ScNbO4 in C2/m (on the lattice of AlNbO4) was studied in DFT (r2SCAN), where its mean distance to the closest neighbouring atom equals 1.862 Å and its ⟨dNN⟩ (Sc site, 6-fold coordination) equals 2.006 Å. Within MACE-MPA-0 (machine-learned potential), K4Na4SOSe2 in I4mm is found to have an E_f of -1.08 eV/atom.